transition-state theory on ωB97M-V//r2SCAN+rVV10 run on amorphous Si3N4 with 4.3 NH2 and 4.3 NH per 100 Å² of surface, Hf(NO3)4 adsorbed on a full inhibitor layer of acetylacetone (enol) (bound by Hacac + NH2* → C5H7O2* + NH3; 3.4 per nm²), less one molecule per cell,, 1.16 nm² surface unit cell, gas-phase pressure of 10 Pa (remark: not checked against measurements; one patch of a glass that a learned potential made; the slab has a lower form; with estimated vibrations) finished: log10 of the equilibrium fractional coverage by the intact molecule at 250 °C, ignoring reactions = -1.2